First-principles data

formula; symmetry; method; SnGe₂Se₂Te–SnGe₂S₂Te mixing energy (P3m1 endmembers as reference) [meV/atom]
Sn₃Ge₆SeS₅Te₃; P31m, #157; PBE; -1.854